First-principles data

Within DFT (r2SCAN), Cu$_{2}$BaS$_{2}$ [No. 62] is found to have a shear modulus of 35 GPa and a Young's modulus of 91 GPa.
RbNb3O6(TeO3)2 [Pbcm] was studied in DFT (r2SCAN), where its shear modulus equals 48 GPa and its Young's modulus equals 116 GPa.
V$_{3}$Zr$_{3}$C [No. 227] was studied in DFT (r2SCAN), where its shear modulus equals 53 GPa and its Young's modulus equals 137 GPa.
Cu2MgSnSe4 [Pmn21] was studied in DFT (r2SCAN), where its shear modulus equals 22 GPa and its Young's modulus equals 58 GPa.
AlY$_{3}$N$_{2}$ [No. 194] was studied in r²SCAN+rVV10, where its shear modulus equals 75 GPa and its Young's modulus equals 183 GPa.
Within DFT (r2SCAN), MoLuO$_{4}$ [No. 13] is found to have a shear modulus of 74 GPa and a Young's modulus of 195 GPa.
Within DFT (r2SCAN), Ti2MoC3 [Pnma] is found to have a shear modulus of 211 GPa and a Young's modulus of 507 GPa.
Pb$_{15}$SrSe$_{16}$ [No. 229] was studied in r²SCAN+rVV10, where its shear modulus equals 30 GPa and its Young's modulus equals 76 GPa.
Within DFT (r2SCAN), TiLaSbO$_{6}$ [No. 149] is found to have a shear modulus of 57 GPa and a Young's modulus of 150 GPa.
Within DFT (r2SCAN), Bi$_{3}$Ge$_{6}$MoO$_{18}$ [No. 143] is found to have a shear modulus of 32 GPa and a Young's modulus of 81 GPa.
Within DFT (PBEsol), V$_{2}$Ti [No. 139] is found to have a shear modulus of 39 GPa and a Young's modulus of 107 GPa.
Within DFT (r2SCAN), ordered Cd$_{0.2}$Zn$_{0.8}$Te [No. 156] is found to have a shear modulus of 22 GPa and a Young's modulus of 56 GPa.
Ac$_{4}$PbTe$_{3}$ [No. 139] was studied in r²SCAN+rVV10, where its shear modulus equals 27 GPa and its Young's modulus equals 69 GPa.
Within DFT (r2SCAN), NiLi$_{3}$Sb$_{4}$O$_{12}$ [No. 1] is found to have a shear modulus of 96 GPa and a Young's modulus of 237 GPa.
Within DFT (r2SCAN), Pt$_{3}$FeSb$_{8}$ [No. 10] is found to have a shear modulus of 54 GPa and a Young's modulus of 138 GPa.
W$_{5}$Ta [No. 65] was studied in DFT (r2SCAN), where its shear modulus equals 142 GPa and its Young's modulus equals 368 GPa.
Within DFT (r2SCAN), BaLa$_{2}$Te$_{5}$O$_{14}$ [No. 15] is found to have a shear modulus of 27 GPa and a Young's modulus of 69 GPa.
Ca7Ga3N2 [Cmmm] was studied in DFT (r2SCAN), where its shear modulus equals 35 GPa and its Young's modulus equals 86 GPa.
Within DFT (r2SCAN), BaMgO2 [P3121] is found to have a shear modulus of 43 GPa and a Young's modulus of 110 GPa.
Ti$_{6}$CN [No. 163] was studied in DFT (r2SCAN), where its shear modulus equals 50 GPa and its Young's modulus equals 136 GPa.
ZnTiHfN [No. 186] was studied in DFT (r2SCAN), where its shear modulus equals 96 GPa and its Young's modulus equals 238 GPa.
Within DFT (r2SCAN), La$_{3}$O$_{7}$P [No. 12] is found to have a shear modulus of 38 GPa and a Young's modulus of 97 GPa.
Ga$_{9}$Cu$_{5}$Se$_{16}$ [No. 115] was studied in DFT (r2SCAN), where its shear modulus equals 30 GPa and its Young's modulus equals 76 GPa.
Within r²SCAN+rVV10, CuAlP2S6 [R3] is found to have a shear modulus of 23 GPa and a Young's modulus of 57 GPa.